Compound; System; Method; Remark; Smallest of the three pseudocubic lattice parameters [angstrom]; Intermediate pseudocubic lattice parameter [angstrom]; Largest of the three pseudocubic cell lengths [angstrom]
tetragonal (P42/nmc) HfO2 with Si on 6.25% of the cation sites and uncompensated vacancies on 1.56% of the O sites; stress-free, one quasi-random Hf30Si2O63 cell; DFT-PBEsol; "not checked against measurements; the tetragonal cell is distorted, and is tetragonal only on average"; 5.022; 5.038; 5.171
tetragonal P42/nmc Hf₀.₅Zr₀.₅O₂ with Gd and Ta substituting 3.12% and 3.12% of the cations, respectively; fully relaxed Hf₁₅Zr₁₅GdTaO₆₄ supercell, one special quasi-random structure; r2SCAN+rVV10; not checked against measurements; 5.071; 5.074; 5.202
tetragonal (P42/nmc) Hf₀.₅Zr₀.₅O₂:B with B at a cation-site fraction of 6.25% and compensating V_O at an O-site fraction of 1.56%; fully relaxed Hf₁₅Zr₁₅B₂O₆₃ supercell, one special quasi-random structure; r2SCAN+rVV10; "not checked against measurements; the tetragonal cell is distorted, and is tetragonal only on average"; 5.076; 5.077; 5.158
monoclinic HfO₂, space group P21/c, with Sn substituted on 6.25% of the cation sublattice; Hf₃₀Sn₂O₆₄ SQS supercell, one configuration, matched to the polar phase's (111) plane at +2% biaxial strain, own lowest-energy orientation; r2SCAN+rVV10; not checked against measurements; 4.935; 5.100; 5.294
monoclinic (P21/c) Hf0.5Zr0.5O2 with Ca on 3.12% of the cation sites and compensating vacancies on 1.56% of the O sites; clamped to the polar phase's (001) plane at +1% biaxial strain, in its own lowest orientation, one quasi-random Zr16Hf15CaO63 cell; DFT-PBEsol; not checked against measurements; 5.089; 5.251; 5.297
O-deficient, Pr-doped monoclinic HfO₂ (P21/c), 6.25% of cation sites holding Pr and 1.56% of O sites empty for charge neutrality; fully relaxed Hf₃₀Pr₂O₆₃ supercell, one special quasi-random structure; DFT (r2SCAN); not checked against measurements; 5.139; 5.221; 5.311
tetragonal (P42/nmc) HfO2 with In on 6.25% of the cation sites and compensating vacancies on 1.56% of the O sites; clamped to the polar phase's (111) plane at -2% biaxial strain, in its own lowest orientation, one quasi-random Hf30In2O63 cell; r2SCAN+rVV10; "not checked against measurements; the tetragonal cell is distorted, and is tetragonal only on average"; 5.110; 5.113; 5.247
Si-substituted HfO₂ with the tetragonal P42/nmc structure and an Si cation fraction of 6.25%; fully relaxed Hf₃₀Si₂O₆₄ supercell, one special quasi-random structure; DFT (r2SCAN); "not checked against measurements; the tetragonal cell is distorted, and is tetragonal only on average"; 5.037; 5.053; 5.212
monoclinic (P21/c) Hf0.5Zr0.5O2 with Si on 6.25% of the cation sites; clamped to the polar phase's (001) plane at +3% biaxial strain, in its own lowest orientation, one quasi-random Hf15Zr15Si2O64 cell; DFT (r2SCAN); not checked against measurements; 5.113; 5.185; 5.479
non-polar orthorhombic (Pbcn) HfO2 with uncompensated vacancies on 3.12% of the O sites; coherent with the polar phase's (001) plane at 0% biaxial strain, in its own energetically preferred orientation, Hf₃₂O₆₂ simulation cell; DFT (LDA); not checked against measurements; 4.974; 5.182; 5.517
antipolar o-ZrO₂ (Pbca) containing 3.12% Al and 3.12% Y on a cation basis plus compensating V_O on 1.56% of the O sublattice; fully relaxed Zr₃₀AlYO₆₃ supercell, one special quasi-random structure; DFT-PBEsol; not checked against measurements; 5.026; 5.079; 5.239
antipolar ZrO₂, orthorhombic, SG 61 (Pbca); epitaxially strained to the (001) plane of the polar phase at +2% biaxial strain, in its own lowest-energy orientation; r2SCAN+rVV10; not checked against measurements; 4.951; 5.162; 5.376
O-deficient, Al-doped monoclinic ZrO₂ (P21/c), 6.25% of cation sites holding Al and 1.56% of O sites empty for charge neutrality; Zr₃₀Al₂O₆₃ SQS supercell, one configuration, matched to the polar phase's (001) plane at +2% biaxial strain, own lowest-energy orientation; r2SCAN+rVV10; not checked against measurements; 5.138; 5.145; 5.362
Ti-substituted ZrO₂ with the tetragonal P42/nmc structure and an Ti cation fraction of 12.5%; Zr₂₈Ti₄O₆₄ SQS supercell, one configuration, matched to the polar phase's (001) plane at 0% biaxial strain, own lowest-energy orientation; DFT-PBEsol; "not checked against measurements; the tetragonal cell is distorted, and is tetragonal only on average"; 5.007; 5.068; 5.241
tetragonal (P42/nmc) Hf₀.₅Zr₀.₅O₂:Al with Al at a cation-site fraction of 6.25% and compensating V_O at an O-site fraction of 1.56%; Hf₁₅Zr₁₅Al₂O₆₃ SQS supercell, one configuration, matched to the polar phase's (001) plane at 0% biaxial strain, own lowest-energy orientation; DFT (r2SCAN); "not checked against measurements; the tetragonal cell is distorted, and is tetragonal only on average"; 5.030; 5.090; 5.261
non-polar orthorhombic (Pbcn) HfO2 with Ce on 12.5% of the cation sites, with the dopants filling adjacent cation planes in turn, normal to the polar phase's a axis; stress-free, Hf28Ce4O64 cell; DFT-PBEsol; -; 4.976; 5.233; 5.709
antipolar Pbca phase of ZrO₂ with 3.12% Ti substitution on the cation sublattice; fully relaxed Zr₃₁TiO₆₄ supercell, one special quasi-random structure; DFT (LDA); not checked against measurements; 4.975; 5.022; 5.202
P21/c ZrO₂ with 3.12% of the cations replaced by Zn and 3.12% by W; fully relaxed Zr₃₀ZnWO₆₄ supercell, one special quasi-random structure; DFT-PBEsol; not checked against measurements; 5.119; 5.198; 5.289
monoclinic (P21/c) HfO2 with La on 6.25% of the cation sites, Ce on 3.12% of the cation sites and compensating vacancies on 1.56% of the O sites; stress-free, one quasi-random Hf29La2CeO63 cell; DFT-PBEsol; not checked against measurements; 5.136; 5.221; 5.287
monoclinic (P21/c) ZrO2 with Ge on 3.12% of the cation sites and uncompensated vacancies on 1.56% of the O sites; stress-free, one quasi-random Zr31GeO63 cell; r2SCAN+rVV10; not checked against measurements; 5.124; 5.238; 5.298
monoclinic (P21/c) ZrO2 with N on 1.56% of the anion sites and F on 1.56% of the anion sites; stress-free, Zr32O62NF cell; DFT (LDA); not checked against measurements; 5.096; 5.178; 5.252
tetragonal (P42/nmc) Hf₀.₅Zr₀.₅O₂:Ba with Ba at a cation-site fraction of 3.12% and compensating V_O at an O-site fraction of 1.56%; Zr₁₆Hf₁₅BaO₆₃ SQS supercell, one configuration, matched to the polar phase's (111) plane at +1% biaxial strain, own lowest-energy orientation; DFT-PBEsol; "not checked against measurements; the tetragonal cell is distorted, and is tetragonal only on average"; 5.123; 5.134; 5.155
t-phase (P42/nmc) ZrO₂ with an uncompensated O-vacancy concentration of 1.56% of O sites; fully relaxed Zr₃₂O₆₃ supercell; DFT (r2SCAN); not checked against measurements; 5.090; 5.090; 5.220
antipolar orthorhombic Hf₀.₅Zr₀.₅O₂ (space group Pbca) with substitutional aluminum at 6.25% of cation sites, charge-compensating vacancies at 1.56% of O sites and uncompensated vacancies at another 3.12% of O sites; fully relaxed Hf₁₅Zr₁₅Al₂O₆₁ supercell, one special quasi-random structure; DFT (r2SCAN); not checked against measurements; 5.012; 5.055; 5.206
antipolar o-Hf₀.₅Zr₀.₅O₂ (Pbca) with 12.5% B cation substitution compensated by 3.12% vacancies on the O sublattice; fully relaxed Hf₁₄Zr₁₄B₄O₆₂ supercell, one special quasi-random structure; r2SCAN+rVV10; not checked against measurements; 5.021; 5.085; 5.203
tetragonal (P42/nmc) ZrO₂:Er with Er at a cation-site fraction of 6.25% and compensating V_O at an O-site fraction of 1.56%; Zr₃₀Er₂O₆₃ SQS supercell, one configuration, matched to the polar phase's (111) plane at 0% biaxial strain, own lowest-energy orientation; DFT-PBEsol; not checked against measurements; 5.081; 5.091; 5.180
monoclinic (P21/c) ZrO2 with Te on 3.12% of the cation sites; stress-free, one quasi-random Zr31TeO64 cell; DFT (r2SCAN); not checked against measurements; 5.164; 5.227; 5.346
tetragonal P42/nmc ZrO₂ with Zn and Mo substituting 3.12% and 3.12% of the cations, respectively; fully relaxed Zr₃₀ZnMoO₆₄ supercell, one special quasi-random structure; DFT (r2SCAN); not checked against measurements; 5.092; 5.092; 5.231
P21/c-phase HfO₂ with 3.12% of the cation sites taken by Sc and 1.56% of the anion sites taken by H; fully relaxed Hf₃₁ScO₆₃H supercell, one special quasi-random structure; hybrid DFT (HSE06); not checked against measurements; 5.128; 5.170; 5.299
O-deficient, Sr-doped monoclinic HfO₂ (P21/c), 6.25% of cation sites holding Sr and 3.12% of O sites empty for charge neutrality; fully relaxed Hf₃₀Sr₂O₆₂ supercell, one special quasi-random structure; DFT (r2SCAN); not checked against measurements; 5.151; 5.188; 5.339
tetragonal P42/nmc Hf₀.₅Zr₀.₅O₂ with Ge and Ti substituting 3.12% and 3.12% of the cations, respectively; fully relaxed Hf₁₅Zr₁₅GeTiO₆₄ supercell, one special quasi-random structure; hybrid DFT (HSE06); "not checked against measurements; the tetragonal cell is distorted, and is tetragonal only on average"; 5.059; 5.066; 5.212
O-deficient, Mg-doped monoclinic ZrO₂ (P21/c), 3.12% of cation sites holding Mg and 1.56% of O sites empty for charge neutrality; Zr₃₁MgO₆₃ SQS supercell, one configuration, matched to the polar phase's (001) plane at +2% biaxial strain, own lowest-energy orientation; DFT (r2SCAN); not checked against measurements; 5.165; 5.171; 5.383